Calculated properties

polar orthorhombic (Pca21) HfO2 with Gd on 12.5% of the cation sites and compensating vacancies on 3.12% of the O sites, (111)-oriented film, ε = 0% (biaxial), one Hf28Gd4O62 special quasirandom structure, monodomain, x1 along the long cell axis, x3 along P referenced to fluorite | DFT (PBEsol) (remark: not checked against measurements) | elastic tensor component C11 320 GPa | elastic tensor component C22 366 GPa | elastic tensor component C33 368 GPa | elastic tensor component C23 129 GPa | elastic tensor component C13 111 GPa | elastic tensor component C12 140 GPa
CH3CHCHC(CH3)O on η2-CuAl(001) with mixed Al/Cu termination (cell axes ordered b < c < a) | detailed balance with unit sticking on rev-vdW-DF2 (remark: this method missed its lab check on binding energies) | base-10 logarithm of the desorption rate constant in s⁻¹ at 200 °C -10.6 | base-10 logarithm of the desorption rate constant in s⁻¹ at 300 °C -5.5 | base-10 logarithm of the desorption rate constant in s⁻¹ at 400 °C -1.9
the reaction SiHCH3* → SiCH3* + H* on Mo/Si-terminated tetragonal MoSi2(110) | harmonic transition-state theory on r2SCAN+rVV10//rev-vdW-DF2 (remark: the same calculation in rev-vdW-DF2 missed its lab check on barriers; no saddle was found on the path) | log10 k_fwd (s⁻¹) at 200 °C 12.5 | log10 k_fwd (s⁻¹) at 300 °C 12.9 | log10 k_fwd (s⁻¹) at 400 °C 13.1 | log10 of the reverse rate constant in s⁻¹ at 300 °C, per site at unit coverages 13.1
amorphous InGaZnO4 bearing 6.9 OH groups per square nanometer, N atom (in C4H12N2Zr; bonded to 2 C and Zr) of the adsorbed product of the step O-H* + O-Zr(NMe2)3* → (O)2Zr(NMe2)2* + HNMe2 (earlier: Zr(NMe2)4 binds at O-H and loses NMe2 as HNMe2), adsorbed at a surface density of 0.86 × 10¹⁴ per cm² | HSE06 ΔSCF on r2SCAN+rVV10 geometries (remark: its lab check passed, but had no case like this; one small patch, and a learned potential made the glass; the surface is metastable, as it has a lower form; the product may have lower forms) | EB(N 1s) (adsorbate-free surface E_vac = 0, calibrated to one experimental line) 402.30 eV
Ge_ad on free-standing ML 2H-MoTe2 | hybrid DFT (HSE06) (remark: the spin is unsure; may be a broken-symmetry spin state; such sites, shapes and spins missed their lab check) | net spin magnetic moment (q = -1) 3 μB
Ca-substituted Ruddlesden-Popper Sr5Ti4O13 (1 Ca on Sr sites per 2 f.u.), stress-relaxed, space-group P1, aristotype Ruddlesden-Popper axes labelled so that a ≤ b | r2SCAN+rVV10 (remark: not checked against measurements; the cell is polar, so this may be a frozen ferroelectric's response; includes local shifts around the defects) | formal-charge ionic polarization 3.2 μC cm⁻²
Ce:MgZnO2 (Pmc2₁) at [Ce] = 6.6×10²⁰ cm⁻³, i.e. 3.12% of the Mg sites, atomically ordered alloy, neutral dopants on a regular lattice, r2SCAN cell of the dopant-free crystal, SOC off | LAK on r2SCAN geometries (remark: not checked against measurements) | mean energy of the minority-spin Ce f level in the conduction band (above the valence band edge) 5.50 eV | bottom of the minority-spin Ce f level in the conduction band (above the valence band edge) 4.82 eV | top of the minority-spin Ce f level in the conduction band (above the valence band edge) 6.51 eV | filling of the minority-spin Ce f level in the conduction band 0.0 % | share on Ce of the minority-spin Ce f level in the conduction band 76 %
zb ZnO with 2.08% anion substitution by Se, Zn48O47Se supercell, cell shape and volume relaxed to zero stress | r2SCAN+rVV10 | effective coordination of Zn atoms 3.9 | mean bond length around Zn 1.970 angstrom | effective coordination of O atoms 4.0 | mean bond length around O 1.969 angstrom | effective coordination of Se atoms 4.0 | mean bond length around Se 2.335 angstrom
4H-SiC (P63mc) doped with beryllium to 3.0×10²¹ cm⁻³ (6.25% of the carbon sites), periodic supercell, dopant charge state q = 0, k site next to 4 Si, undoped r2SCAN cell parameters, site point group 3m, SOC not included | TASK on r2SCAN geometries (remark: not checked against measurements; another form is close in energy, and other methods may prefer it; the valence band edge is ill-defined) | theoretical first moment of the majority-spin Be p-derived in-gap band, measured from the VBM 0.75 eV | theoretical bottom of the majority-spin Be p level in the gap above the valence band edge 0.13 eV | theoretical top of the majority-spin Be p level in the gap above the valence band edge 1.13 eV | majority-spin Be p gap-state occupancy 97 % | localisation on Be of the majority-spin Be p defect level in the gap 29 %
amorphous HfO2 slab, bare before O was replaced by 2 F at 0.8 per nm², recoil ejection of Hf from the surface, kick along the outward normal to the Hf atom, which has 5 Hf-O and 1 Hf-F bonds to the surface and lies 1.08 Å below the highest atom, 1.19 nm² cell at 0 K, one trajectory after a recoil of 19.77 eV, the departing fragment being the kicked atoms with any ligands that hung on them, less any that have broken away | r2SCAN molecular dynamics (remark: a learned potential made the glass) | peak restoring force F_max on the ejecting fragment 9.99 eV/Å | height gained by the departing fragment at the maximum pull-back force 2.89 angstrom
HfZrO4 in No. 2, substitutional Rh impurity at the Hf site, ordered compound, μi set to the pure elements | hybrid DFT (HSE06) (remark: a hybrid suits this metal reservoir poorly; not checked against measurements) | E_f(q = -3, EF = E_VBM) 20.01 eV
atomic H coadsorbed with a pre-existing C adlayer (11.1 atoms nm⁻²) on Si-terminated Mo3Si(110), periodic surface cell of 1.35 square nanometres | optB88-vdW//rev-vdW-DF2 (remark: the same calculation in rev-vdW-DF2 missed its lab check on clean surfaces; the surface itself rearranges; the layer rearranges into a lower form than its reference; may include a further rebuilding of the surface) | H2(g)-referenced formation energy -0.41 eV | change in adsorption energy relative to the clean surface (positive = weaker binding) -0.39 eV
α-AlF3(01-12) at its sixfold site, reaction Al* + 3 F* + 3 HI(g) → Al vacancy + AlI3(g) + 3 HF(g) at a top Al atom (originally bonded to 6 F), 1.92 nm² cell | ωB97M-V//r2SCAN+rVV10 (remark: r2SCAN+rVV10 missed its lab check on which materials etch) | overall reaction energy, normalized per atom removed 6.49 eV
amorphous phase of In-Ga-Zn-O with 2:3:1 cation stoichiometry, O atom (neighbours Ga at 1.81 Å (which has 4 O), Ga at 1.87 Å (4 O), Zn at 1.92 Å (4 O); 2.65 Å from the defect) at an O vacancy (charge 0; the missing O was bonded to 1 In, 2 Ga and 1 Zn; nearest metals In at 1.6 Å, Ga at 1.7 Å, Ga at 2.3 Å, Zn at 2.8 Å and Ga at 3.4 Å), broadened by 1 eV, energy scale aligned to the experimental peak of ZnO | LAK with a full core hole on r2SCAN geometries (remark: such values missed their lab check; a learned potential made the glass) | O K-edge absorption onset at a cross section of 0.25 Mb 532.38 eV | E_centroid (O K-edge XAS, 528–548 eV) 538.76 eV | X-ray absorption peak energy Ep (O K edge, 1st of 4 peaks) 534.7 eV | position of the 2nd of 4 oxygen K-edge absorption peaks 536.5 eV | O K-edge XANES peak position (peak 3 of 4) 539.1 eV | energy of the 4th of 4 peaks in the oxygen K-edge X-ray absorption spectrum 546.3 eV
protolytic elimination of HCl from Zr(OH)3Cl + H2O to form Zr(OH)4 in the gas phase | transition-state theory with Eckart tunneling on CCSD(T)//ωB97X-D3(BJ) (remark: the same calculation in ωB97M-V missed its lab check on rates; its basis overbinds saddles with such heavy atoms, so the barrier is probably too low) | decadic logarithm of the reaction rate constant in cm³ per molecule per second at 100 °C in the high-pressure limit -17.1 | decadic logarithm of the reaction rate constant in cm³ per molecule per second at 200 °C in the high-pressure limit -16.3 | decadic logarithm of the reaction rate constant in cm³ per molecule per second at 300 °C in the high-pressure limit -15.7 | decadic logarithm of the reaction rate constant in cm³ per molecule per second at 400 °C in the high-pressure limit -15.3
gaseous isopropanol (iPrOH), O atom (bonded to H and C), free molecule | all-electron r2SCAN ΔSCF on r2SCAN+rVV10 geometries | ΔEB(O 1s) relative to O bound to 2 H in H2O(g) -1.38 eV